First-principles data

Ir(acac)* → Ir(CH3C(O)CHC(CH2)O)* + H* at the Ir(100) surface, acac: acetylacetonate | r²SCAN+rVV10//rev-vdW-DF2 (remark: this method puts whole depositions too far uphill) | ΔEr (each adsorbed species calculated separately): -0.65 eV
elementary step Hf(NH2)I4* → Hf(NH2)I3* + I* at the Hf/N-terminated (100) surface of HfN | RPBE//rev-vdW-DF2 (remark: this method puts whole depositions too far uphill) | ΔEr (each adsorbed species calculated separately): -0.88 eV
surface reaction CH2CH* + O* ⟶ C2H2* + OH* on the Rh(100) slab | optB88-vdW//rev-vdW-DF2 (remark: not checked against measurements) | ΔEr (each adsorbed species calculated separately): -0.66 eV